Computed values

In₂Al₂N₃P (space group #156), (112̄0) surface, thickness t = 6.8 Å by DFT-HSE06 → E_vac − E_CBM 3.79 eV